DFT results

compound	symmetry	system	method	remark	result
Janus SnSeS	-	sulfur self-interstitial (Sᵢ)	HSE	further charges may be stable	(4+/2+) transition level above the valence band 0.54 eV; (4+/2+) transition level below the conduction band 1.08 eV; (2+/0) transition level above the valence band 0.66 eV; (2+/0) transition level below the conduction band 0.96 eV
CsAgO (cesium silver oxide)	I4/mmm, tetragonal	carbon at the oxygen position (C_{O})	HSE	-	(2+/+) double donor level above the valence band 0.50 eV; (2+/+) double donor level below the conduction band 2.25 eV; (+/0) donor level above the valence band 1.86 eV; (+/0) donor level below the conduction band 0.89 eV; (0/-) acceptor level above the valence band 2.51 eV; (0/-) acceptor level below the conduction band 0.23 eV